DFT results

When LaRhZn2 (Cmcm) is calculated with DFT-PBE, the ΔE_f is -0.55 eV/atom.